compound	space group	system	theory	remark	result
monoclinic Mg3ZnSi2O8	Cm	+3% strain applied along the [001] axis	DFT (PBEsol)	-	calculated min. direct gap 3.536 eV
monoclinic BaNbP2O8	C2/m	-	TM	doubtful: a missing or small moment may come from starting with too little spin, or none	density of states N(E) averaged over approximately EF ± 0.4 eV 0.459 states/eV per atom
tetragonal AgY2	P4/mmm	-	r2SCAN meta-GGA	-	ρ × λ parallel to the c axis 38.24 10⁻¹⁶ Ω m²
CaPd2PAs	I4mm	-	MACE-MPA-0 (machine-learned potential)	-	average volume per atom 18.2 Å³/atom